Computed values

Q: What does r²SCAN give for O_{P} in zinc-blende InP (F-43m) (charge state +1)?
A: The d(O–In) for the 4 closest In atoms is 2.36 Å and the k_stretch(O–In) for the 4 nearest In atoms is 1.0 eV/Å².